Sr3Sn2Si2 (Immm)
functional: r2SCAN
ρλ along the worst axis: 40.3 ×10⁻¹⁶ Ω m²